GGA-PBEsol predicts that Si₇C (P4̄3m, No. 215) ((111) in-plane biaxial strain of -0.8%) has an average DOS within approximately ±0.2 eV of the Fermi level of 0.066 states/eV per atom, an E_strained − E_unstrained of 1.719 meV per atom and a direction-averaged in-plane stress σ_ip (positive for tension) of -2.024 GPa.
DFT-LDA gives RuIr (Pm3̄m, No. 221) an average DOS within approximately ±0.2 eV of the Fermi level of 2.179 states/eV per atom, a mean magnitude of the group velocity on the Fermi surface of 2.766 10⁵ m/s and a maximum site-projected spin moment of 0.001 μB.
GGA-PBE gives ZrTiSi2 (P21/m) (+1% biaxial strain in the (100) plane, other dimensions held) an average DOS within approximately ±0.2 eV of the Fermi level of 0.310 states/eV per atom, an E_strained − E_unstrained of 3.213 meV per atom and a direction-averaged in-plane stress σ_ip (positive for tension) of 3.234 GPa.
GGA-PBE predicts that Fe₂Ni₃Ag₃ (P4mm, No. 99) has an average DOS within approximately ±0.2 eV of the Fermi level of 1.196 states/eV per atom and a maximum site-projected spin moment of 3.024 μB.
SCAN predicts that Sr₂WReO₆ (Fm3̄m, No. 225) has an average DOS within approximately ±0.2 eV of the Fermi level of 0.308 states/eV per atom.
DFT-LDA predicts that ordered Zr₀.₅Ti₀.₅Ge (Amm2, No. 38) has an average DOS within approximately ±0.2 eV of the Fermi level of 0.421 states/eV per atom and a mean magnitude of the group velocity on the Fermi surface of 3.586 10⁵ m/s.
r2SCAN+rVV10 predicts that gold dioxide (AuO₂) (Fmmm, No. 69) ((001) in-plane biaxial strain of -3%) has an average DOS within approximately ±0.2 eV of the Fermi level of 0.762 states/eV per atom, a mean magnitude of the group velocity on the Fermi surface of 2.476 10⁵ m/s, an E_strained − E_unstrained of 17.82 meV per atom and a direction-averaged in-plane stress σ_ip (positive for tension) of -5.995 GPa.
r²SCAN predicts that BiRuFe₂O₆ (R3, No. 146) (remark: not the ground state; doubtful) has an average DOS within approximately ±0.2 eV of the Fermi level of 0.614 states/eV per atom, a spin polarization ratio near the Fermi energy of 3.27 % and a maximum site-projected spin moment of 3.982 μB.